First-principles data

C9H15N5O3 (P-1); r2SCAN+rVV10; 44 component of the elastic stiffness tensor in Voigt notation 9.2 GPa; 55 component of the elastic stiffness tensor in Voigt notation 9.4 GPa; 66 component of the elastic stiffness tensor in Voigt notation 9.6 GPa; 14 component of the elastic stiffness tensor in Voigt notation 0.8 GPa; 15 component of the elastic stiffness tensor in Voigt notation -1.1 GPa; 16 component of the elastic stiffness tensor in Voigt notation -0.5 GPa
monoclinic In<sub>2</sub>GdNaBr<sub>6</sub> (C2); r2SCAN+rVV10; on-site magnetic moment m_Gd 6.97 Bohr magnetons
triclinic CuBaF<sub>6</sub> (P-1); r²SCAN; Cu quadrupolar coupling magnitude 73.1 MHz; highest Cu NQR frequency 36.6 MHz
orthorhombic CrYSi<sub>2</sub> (Cmcm); r²SCAN; ΔH<sub>f</sub> -0.58 eV/atom